- Ti4Ta2C5 (space group C2/m), (110) surface, 4.4 Å film: AM05 (remark: doubtful: it includes the strain energy of another functional's geometry) surface energy per unit area 3.36 J/m²
- Sn₄NiCo (space group #166), (112̄0) facet, 4.3 Å slab: PET-OMat-S (machine-learned potential) surface energy per unit area 0.72 J/m²
- Ni₂CaP₄ (space group #70), (010) facet, 6.9 Å slab: SevenNet-l3i5 (machine-learned potential) surface energy per unit area 0.62 J/m²
- Ni₂Y₂Te (space group #187), (112̄0) facet, 6.0 Å slab: SevenNet-0 (machine-learned potential) surface energy per unit area 0.97 J/m²
- SnAu₃In (space group #59), (001) facet, 9.8 Å slab: PBEsol+D3(BJ) (remark: doubtful: it includes the strain energy of another functional's geometry) surface energy per unit area 1.42 J/m²
- FeTi₄ (space group #87), (100) facet, 14.1 Å slab: OFR2 (remark: doubtful: it includes the strain energy of another functional's geometry) surface energy per unit area 2.38 J/m²
- Ag₂Zr (space group #139), (100) facet, 5.3 Å slab: MEAM (force field) surface energy per unit area 1.63 J/m²
- SrAu5Ga (space group I-4m2), (100) surface, 10.7 Å film: r2SCAN surface energy per unit area 0.85 J/m²
- AlTi₂HfN (space group #63), (110) facet, 11.9 Å slab: r2SCAN surface energy per unit area 2.44 J/m²
- SnRu₅Ti₄ (space group #123), (110) facet, 8.7 Å slab: HISS (remark: doubtful: it includes the strain energy of another functional's geometry) surface energy per unit area 2.76 J/m²
- Ga₄InSb₅ (space group #82), (100) facet, 19.6 Å slab: LDA (remark: doubtful: it includes the strain energy of another functional's geometry) surface energy per unit area 0.78 J/m²
- Zr2Te (space group C2/m), (100) surface, 15.2 Å film: r²SCAN+D3(BJ) surface energy per unit area 1.10 J/m²